Simulation summary

We ran transition-state theory on ωB97M-V//r2SCAN+rVV10 on the reaction [C4H10O3Si]H* + HfCp(NMe2)3 → [C4H10O3Si]Hf(C5H5)(NMe2)2* + HNMe2 (HfCp(NMe2)3 = (cyclopentadienyl)tris(dimethylamido)hafnium) at a full inhibitor layer of butyltrihydroxysilane (bound by Si(nBu)(OH)3 + NH2* → SiC4H11O3* + NH3; 3.4 per nm²), less one molecule per cell, on amorphous Si3N4 with 4.3 NH2 and 4.3 NH per nm² (1.16 nm² cell, gas at 10 Pa) (remark: not checked against measurements; its edge-sharing tetrahedra may be unusually reactive; one patch of a glass that a learned potential made; the reference layer relaxed to a lower form; the slab has a lower form; with estimated vibrations) and found that its Arrhenius activation energy of the reaction from the adsorbed state at 250 °C is 0.01 eV, its log10 of the surface reaction rate constant relative to the adsorbed state, k in s⁻¹, T = 250 °C is 11.2, its log10(k_−1/s⁻¹) for the reverse step at 250 °C is 5.3 and its log10 of the probability of reaction per gas-surface collision at 250 °C is 0.0.

We ran transition-state theory on ωB97M-V//r2SCAN+rVV10 on the reaction Ru(tmm)(CO)3 → Ru(tmm)(CO)2* + CO (Ru(tmm)(CO)3 = tricarbonyl(trimethylenemethane)ruthenium) at a full inhibitor layer of butyl(dimethylamino)dimethylsilane (bound by SiMe2(nBu)(NMe2) + H* → SiC6H15* + C2H7N; 0.7 per nm²) on methylated amorphous SiO2 as a model for SiOCH, with 2.8 Si–CH3 nm⁻² and 1.4 OH nm⁻² (10 Pa gas pressure, 1.45 nm² cell) (remark: not checked against measurements; from a constrained structure, not a true saddle; one patch of a glass that a learned potential made; the slab may have a lower form; with estimated vibrations) and found that its Arrhenius activation energy of the reaction from the adsorbed state at 250 °C is 1.74 eV, its log10 of the surface reaction rate constant relative to the adsorbed state, k in s⁻¹, T = 250 °C is -3.7, its log10(k_−1/s⁻¹) for the reverse step at 250 °C is 11.8 and its log10 of the probability of reaction per gas-surface collision at 250 °C is -15.9.